First-principles data

A vacant Zr site next to a W substitutional on Hf in ordered Hf₀.₅Zr₀.₅O₂ (space group Pc) (polar orthorhombic phase, Hf and Zr in alternate (001) planes, charge -1, spin 1/2, about C1 symmetry, nucleus: O with 1 Hf at 2.12 Å, 1 Zr at 2.13 Å and 1 O at 2.22 Å, with the most spin) was studied in HSE06 hybrid DFT (remark: this charge is never the stable one), where its smallest-magnitude principal value of the ¹⁷O hyperfine tensor equals 76.8 MHz, its ¹⁷O A-tensor eigenvalue of intermediate magnitude equals 78.3 MHz, its ¹⁷O A-tensor eigenvalue of largest magnitude equals -294 MHz and its core-polarisation term of the isotropic ¹⁷O HFCC equals 107 MHz. An Al substitutional on In next to an Al substitutional on In in c-In₂O₃ (charge +1, spin 1/2, on the In site with 6 O at a mean 2.18 Å and the In site with 6 O at a mean 2.19 Å, about C1 symmetry, nucleus: O with 1 Al at 1.88 Å and 2 In at 2.32 to 2.34 Å, with the most spin) was studied in HSE06 hybrid DFT, where its smallest-magnitude principal value of the ¹⁷O hyperfine tensor equals 69.3 MHz, its ¹⁷O A-tensor eigenvalue of intermediate magnitude equals 70.0 MHz, its ¹⁷O A-tensor eigenvalue of largest magnitude equals -262 MHz and its core-polarisation term of the isotropic ¹⁷O HFCC equals 95.5 MHz. Within HSE06 hybrid DFT, a Si substitutional on Al next to a Si substitutional on Al in theta-Al₂O₃ (charge -1, spin 1/2, on the Al site with 4 O at a mean 1.77 Å and the Al site with 6 O at a mean 1.93 Å, about Cs symmetry, nucleus: O with 3 Al at 1.77 to 1.82 Å, 3.25 Å from the atom with the most spin) (remark: this charge is never the stable one) is found to have a smallest-magnitude principal value of the ¹⁷O hyperfine tensor of -60.0 MHz, a ¹⁷O A-tensor eigenvalue of intermediate magnitude of -60.5 MHz, a ¹⁷O A-tensor eigenvalue of largest magnitude of -83.3 MHz and a core-polarisation term of the isotropic ¹⁷O HFCC of 4.87 MHz. Within HSE06 hybrid DFT, Ga on Mg's site next to Li on Mg's site in MgO (space group Fm-3m) (charge -1, spin 1/2, about C2v symmetry, nucleus: O with 5 Mg at 2.05 to 2.12 Å and 1 Ga at 2.18 Å, 2.18 Å from the atom with the most spin, mean of 2 alike) (remark: this charge is never the stable one) is found to have a smallest-magnitude principal value of the ¹⁷O hyperfine tensor of -111 MHz, a ¹⁷O A-tensor eigenvalue of intermediate magnitude of -111 MHz, a ¹⁷O A-tensor eigenvalue of largest magnitude of -143 MHz and a core-polarisation term of the isotropic ¹⁷O HFCC of 6.55 MHz. A vacant O site next to an Y substitutional on Hf in ferroelectric orthorhombic HfO₂ (charge +2, spin 1/2, on the O site with 3 Hf at a mean 2.10 Å, about C1 symmetry, nucleus: O with 3 Hf at 2.03 to 2.18 Å, 4.95 Å from the atom with the most spin) was studied in HSE06 hybrid DFT (remark: the electron may be partly the host's own), where its smallest-magnitude principal value of the ¹⁷O hyperfine tensor equals 0.23 MHz, its ¹⁷O A-tensor eigenvalue of intermediate magnitude equals 0.29 MHz, its ¹⁷O A-tensor eigenvalue of largest magnitude equals -9.90 MHz and its core-polarisation term of the isotropic ¹⁷O HFCC equals 2.77 MHz. O at a substitutional site next to Be at a substitutional site in C (space group Fd-3m) (charge -1, spin 1/2, about Cs symmetry, nucleus: O with 2 C at 1.45 Å and 1 Be at 1.62 Å, part of the defect, 2.07 Å from the atom with the most spin) was studied in HSE06 hybrid DFT, where its smallest-magnitude principal value of the ¹⁷O hyperfine tensor equals -159 MHz, its ¹⁷O A-tensor eigenvalue of intermediate magnitude equals -159 MHz, its ¹⁷O A-tensor eigenvalue of largest magnitude equals -202 MHz and its core-polarisation term of the isotropic ¹⁷O HFCC equals 9.19 MHz. Within HSE06 hybrid DFT, a Ta substitutional on Zr next to a C substitutional on O in monoclinic O₂Zr (charge 0, spin 1/2, on the O site with 4 Zr at a mean 2.21 Å, about C1 symmetry, nucleus: O with 3 Zr at 2.15 to 2.30 Å and 1 Ta at 2.28 Å, 2.63 Å from the atom with the most spin) (remark: this charge is never the stable one) is found to have a smallest-magnitude principal value of the ¹⁷O hyperfine tensor of -10.8 MHz, a ¹⁷O A-tensor eigenvalue of intermediate magnitude of -10.9 MHz, a ¹⁷O A-tensor eigenvalue of largest magnitude of -24.8 MHz and a core-polarisation term of the isotropic ¹⁷O HFCC of 3.48 MHz. Within HSE06 hybrid DFT, a Hf substitutional on Y in cubic O₃Y₂ (space group Ia-3) (charge 0, spin 1/2, on the Y site with 6 O at a mean 2.28 Å, about C1 symmetry, nucleus: O with 4 Y at 2.21 to 2.29 Å, 4.47 Å from the atom with the most spin) is found to have a smallest-magnitude principal value of the ¹⁷O hyperfine tensor of -10.9 MHz, a ¹⁷O A-tensor eigenvalue of intermediate magnitude of -11.3 MHz, a ¹⁷O A-tensor eigenvalue of largest magnitude of -21.8 MHz and a core-polarisation term of the isotropic ¹⁷O HFCC of 2.23 MHz. A Rh substitutional on Ti in rutile O₂Ti (space group P4₂/mnm) (charge 0, spin 1/2, about C2h symmetry, nucleus: O with 1 Rh at 1.95 Å and 2 Ti at 1.98 to 1.99 Å, 1.95 Å from the atom with the most spin, mean of 2 alike) was studied in HSE06 hybrid DFT, where its smallest-magnitude principal value of the ¹⁷O hyperfine tensor equals 9.18 MHz, its ¹⁷O A-tensor eigenvalue of intermediate magnitude equals 10.5 MHz, its ¹⁷O A-tensor eigenvalue of largest magnitude equals -39.5 MHz and its core-polarisation term of the isotropic ¹⁷O HFCC equals 13.1 MHz. Within HSE06 hybrid DFT, a Si-on-Hf antisite next to an Al substitutional on Si in HfO₄Si (space group I4₁/amd) (charge -2, spin 1/2, about C1 symmetry, nucleus: O with 1 Si at 1.60 Å and 1 Hf at 2.14 Å, 2.42 Å from the atom with the most spin) is found to have a smallest-magnitude principal value of the ¹⁷O hyperfine tensor of -83.4 MHz, a ¹⁷O A-tensor eigenvalue of intermediate magnitude of -83.5 MHz, a ¹⁷O A-tensor eigenvalue of largest magnitude of -106 MHz and a core-polarisation term of the isotropic ¹⁷O HFCC of 4.60 MHz. Within HSE06 hybrid DFT, an Ir substitutional on Sn in tetragonal rutile O₂Sn (charge +2, spin 1/2, about D2h symmetry, nucleus: O with 3 Sn at 2.05 to 2.08 Å, 3.8 Å from the atom with the most spin, mean of 4 alike) is found to have a smallest-magnitude principal value of the ¹⁷O hyperfine tensor of -1.21 MHz, a ¹⁷O A-tensor eigenvalue of intermediate magnitude of -1.81 MHz, a ¹⁷O A-tensor eigenvalue of largest magnitude of -5.16 MHz and a core-polarisation term of the isotropic ¹⁷O HFCC of 0.92 MHz. Al on Ge's site next to F on O's site in alpha-quartz GeO2 (space group P3121) (charge +1, spin 1/2, about C1 symmetry, nucleus: O with 1 Al at 1.69 Å and 1 Ge at 1.73 Å, 2.76 Å from the atom with the most spin) was studied in HSE06 hybrid DFT (remark: HSE06, which gave the structure, may spread the hole too far), where its smallest-magnitude principal value of the ¹⁷O hyperfine tensor equals 4.55 MHz, its ¹⁷O A-tensor eigenvalue of intermediate magnitude equals 4.66 MHz, its ¹⁷O A-tensor eigenvalue of largest magnitude equals -40.2 MHz and its core-polarisation term of the isotropic ¹⁷O HFCC equals 12.5 MHz. A Zn substitutional on Ga next to an Al substitutional on Ga in monoclinic Ga₂O₃ (charge +1, spin 1, on the Ga site with 4 O at a mean 1.84 Å and the Ga site with 6 O at a mean 2.00 Å, about C1 symmetry, nucleus: O with 1 Ga at 1.92 Å, 1 Al at 1.97 Å and 1 Zn at 2.02 Å, with the most spin) was studied in HSE06 hybrid DFT, where its smallest-magnitude principal value of the ¹⁷O hyperfine tensor equals 22.9 MHz, its ¹⁷O A-tensor eigenvalue of intermediate magnitude equals 23.5 MHz, its ¹⁷O A-tensor eigenvalue of largest magnitude equals -145 MHz and its core-polarisation term of the isotropic ¹⁷O HFCC equals 48.2 MHz. Mg on Zn's site next to Sn on Zn's site in wurtzite ZnO (space group P63mc) (charge +1, spin 1/2, about Cs symmetry, nucleus: O with 1 Sn at 2.02 Å and 3 Zn at 2.04 to 2.05 Å, 2.02 Å from the atom with the most spin, mean of 2 alike) was studied in HSE06 hybrid DFT (remark: probably depends on the cell's size), where its smallest-magnitude principal value of the ¹⁷O hyperfine tensor equals -129 MHz, its ¹⁷O A-tensor eigenvalue of intermediate magnitude equals -130 MHz, its ¹⁷O A-tensor eigenvalue of largest magnitude equals -162 MHz and its core-polarisation term of the isotropic ¹⁷O HFCC equals 5.20 MHz. Within HSE06 hybrid DFT, Tc on Ti's site in tetragonal SrTiO3 (space group I4/mcm) (charge 0, spin 3/2, about C1 symmetry, nucleus: O with 1 Tc at 1.97 Å, 1 Ti at 1.99 Å and 3 Sr at 2.65 to 2.77 Å, 1.97 Å from the atom with the most spin) (remark: some of the distortion may be the host's own) is found to have a smallest-magnitude principal value of the ¹⁷O hyperfine tensor of -3.32 MHz, a ¹⁷O A-tensor eigenvalue of intermediate magnitude of -4.00 MHz, a ¹⁷O A-tensor eigenvalue of largest magnitude of 5.40 MHz and a core-polarisation term of the isotropic ¹⁷O HFCC of 3.83 MHz. Within HSE06 hybrid DFT, interstitial Li next to an Al substitutional on Si in α-quartz O₂Si (space group P3₂21) (charge -1, spin 1/2, about C1 symmetry, nucleus: O with 2 Si at 1.60 to 1.63 Å, 3.34 Å from the atom with the most spin) (remark: this charge is never the stable one) is found to have a smallest-magnitude principal value of the ¹⁷O hyperfine tensor of -93.8 MHz, a ¹⁷O A-tensor eigenvalue of intermediate magnitude of -94.5 MHz, a ¹⁷O A-tensor eigenvalue of largest magnitude of -108 MHz and a core-polarisation term of the isotropic ¹⁷O HFCC of 1.60 MHz.